DFT results

Within HISS, a defect pair of a Sr substitutional on Hf and an O vacancy defect in monoclinic HfO<sub>2</sub> in P2<sub>1</sub>/c, monoclinic (O site type: 3 × Hf at mean 2.08 Å, spin polarization 0 μB at q = 0 and 1 μB at q = -1) (remark: such values missed their lab check) is found to have a classical (Franck-Condon) emission energy for radiative electron capture at charge 0 of 0.11 eV and a vertical photoionization energy for electron emission from charge state -1 of 2.98 eV.

A Sn substitutional on Hf in hafnon (HfSiO<sub>4</sub>) (net magnetization 0 μB (q = 0), 1 μB (q = -1)) was studied in DD-r2SCAN (remark: one charge is never the lowest (negative U); such values missed their lab check), where its classical (Franck-Condon) emission energy for radiative electron capture at charge 0 equals 0.98 eV, its vertical photoionization energy for electron emission from charge state -1 equals 4.00 eV, its vertical emission energy for radiative hole capture at charge state -1 equals 4.58 eV and its E<sub>abs</sub> for hole photoemission to the valence band from q = 0 (vertical) equals 7.61 eV.

Within DD-r2SCAN, an O interstitial in hexagonal La<sub>2</sub>O<sub>3</sub> (net magnetization 1 μB (q = -1), 0 μB (q = -2)) (remark: one charge is never the lowest (negative U); the host also self-traps holes; such values missed their lab check) is found to have a vertical emission energy for radiative hole capture at charge state -2 of 0.90 eV and an E<sub>abs</sub> for hole photoemission to the valence band from q = -1 (vertical) of 3.57 eV.

Within HISS, a defect pair of an Al substitutional on Si and an interstitial H atom in low quartz (SiO<sub>2</sub>) (net magnetization 1 μB (q = +1), 0 μB (q = 0)) (remark: such values missed their lab check) is found to have a classical (Franck-Condon) emission energy for radiative electron capture at charge +1 of 6.53 eV and an E<sub>abs</sub> for hole photoemission to the valence band from q = +1 (vertical) of 2.44 eV.

Within DD-r2SCAN, Mn on Al's site in α-Al2O3 in R-3c (net spin 3 μB at charge +1 and 4 μB at charge 0) (remark: such values missed their lab check) is found to have a classical (Franck-Condon) emission energy for radiative electron capture at charge +1 of 5.30 eV, a vertical photoionization energy for electron emission from charge state 0 of 8.38 eV, a vertical emission energy for radiative hole capture at charge state 0 of 1.77 eV and an E<sub>abs</sub> for hole photoemission to the valence band from q = +1 (vertical) of 4.85 eV.

Within DD-r2SCAN, a Co substitutional on Y in cubic Y<sub>2</sub>O<sub>3</sub> (6-coordinate Y site, mean Y–O bond length 2.28 Å, spin-only moments 3 μB (charge +1) and 4 μB (charge 0), charge +1 in a higher-lying local minimum) (remark: the same atoms are lower as another defect; the host also self-traps holes; such values missed their lab check) is found to have a vertical emission energy for radiative hole capture at charge state 0 of 0.15 eV and an E<sub>abs</sub> for hole photoemission to the valence band from q = +1 (vertical) of 2.16 eV.

A defect pair of a N vacancy defect and an interstitial H atom in β-Si<sub>3</sub>N<sub>4</sub> in P6<sub>3</sub>/m, hexagonal (3-coordinate N site, mean N–Si bond length 1.73 Å, spin-only moments 0 μB (charge 0) and 1 μB (charge -1), charge -1 in a higher-lying local minimum) was studied in DD-r2SCAN (remark: one charge is never the lowest (negative U); such values missed their lab check), where its classical (Franck-Condon) emission energy for radiative electron capture at charge 0 equals 0.73 eV, its vertical photoionization energy for electron emission from charge state -1 equals 2.51 eV, its vertical emission energy for radiative hole capture at charge state -1 equals 4.44 eV and its E<sub>abs</sub> for hole photoemission to the valence band from q = 0 (vertical) equals 6.22 eV.

A Re substitutional on Cd in zinc-blende CdTe in F-43m, cubic (total spin moment of 4 μB in the +1 charge state and 5 μB in the 0 charge state, with a metastable structure in the +1 charge state) was studied in r2SCAN (remark: such energies were too low in their lab check), where its classical (Franck-Condon) emission energy for radiative electron capture at charge +1 equals 0.35 eV, its vertical photoionization energy for electron emission from charge state 0 equals 0.89 eV, its vertical emission energy for radiative hole capture at charge state 0 equals 0.28 eV and its E<sub>abs</sub> for hole photoemission to the valence band from q = +1 (vertical) equals 0.82 eV.

Y on Zr's site in HfZrO4 in Pc (net spin 1 μB at charge 0 and 0 μB at charge -1) was studied in DD-r2SCAN (remark: the same atoms are lower as another defect; such values missed their lab check), where its classical (Franck-Condon) emission energy for radiative electron capture at charge 0 equals 4.01 eV.

Within r2SCAN, a Cr substitutional on Ti in anatase TiO<sub>2</sub> (net magnetization 1 μB (q = +1), 2 μB (q = 0)) (remark: such energies were too low in their lab check) is found to have a classical (Franck-Condon) emission energy for radiative electron capture at charge +1 of 0.55 eV and a vertical photoionization energy for electron emission from charge state 0 of 2.36 eV.

Mg on C's site next to interstitial H in C in Fd-3m (net spin 1 μB at charge 0 and 0 μB at charge -1) was studied in HISS (remark: such values missed their lab check), where its classical (Franck-Condon) emission energy for radiative electron capture at charge 0 equals 3.46 eV, its vertical photoionization energy for electron emission from charge state -1 equals 3.92 eV, its vertical emission energy for radiative hole capture at charge state -1 equals 2.10 eV and its E<sub>abs</sub> for hole photoemission to the valence band from q = 0 (vertical) equals 2.56 eV.

Within HSE06, a defect pair of a P substitutional on N and an interstitial F atom in α-GaN (total spin moment of 0 μB in the +3 charge state and 1 μB in the +2 charge state, with a metastable structure in the +3 charge state) (remark: it has rearranged away from the named sites; one charge is never the lowest (negative U); such energies were too low in their lab check) is found to have a classical (Franck-Condon) emission energy for radiative electron capture at charge +3 of 2.31 eV and an E<sub>abs</sub> for hole photoemission to the valence band from q = +3 (vertical) of 0.90 eV.

Within HSE06, a Ca vacancy defect in alpha-CaF<sub>2</sub> (net magnetization 1 μB (q = -1), 0 μB (q = -2)) (remark: such energies were too low in their lab check) is found to have a classical (Franck-Condon) emission energy for radiative electron capture at charge -1 of 3.94 eV, a vertical photoionization energy for electron emission from charge state -2 of 9.02 eV, a vertical emission energy for radiative hole capture at charge state -2 of 0.43 eV and an E<sub>abs</sub> for hole photoemission to the valence band from q = -1 (vertical) of 5.50 eV.

Zn on In's site next to a vacancy of In in bixbyite In2O3 in Ia-3 (on the In site with 6 O neighbours at a mean 2.18 Å and the In site with 6 O neighbours at a mean 2.19 Å, net spin 2 μB at charge 0 and 1 μB at charge -1) was studied in HISS (remark: a lower electronic state was found; the host also self-traps holes; such values missed their lab check), where its vertical emission energy for radiative hole capture at charge state -1 equals 0.34 eV.

A Co substitutional on Ge in tetragonal GeO<sub>2</sub> (net magnetization 1 μB (q = 0), 0 μB (q = -1)) was studied in HSE06 (remark: such energies were too low in their lab check), where its classical (Franck-Condon) emission energy for radiative electron capture at charge 0 equals 1.89 eV, its vertical photoionization energy for electron emission from charge state -1 equals 3.32 eV, its vertical emission energy for radiative hole capture at charge state -1 equals 0.45 eV and its E<sub>abs</sub> for hole photoemission to the valence band from q = 0 (vertical) equals 1.88 eV.

An interstitial H atom in zinc-blende GaP (total spin moment of 1 μB in the 0 charge state and 0 μB in the -1 charge state, with a metastable structure in the 0 charge state) was studied in HISS (remark: one charge is never the lowest (negative U); such values missed their lab check), where its classical (Franck-Condon) emission energy for radiative electron capture at charge 0 equals 1.09 eV, its vertical photoionization energy for electron emission from charge state -1 equals 2.25 eV, its vertical emission energy for radiative hole capture at charge state -1 equals 0.30 eV and its E<sub>abs</sub> for hole photoemission to the valence band from q = 0 (vertical) equals 1.45 eV.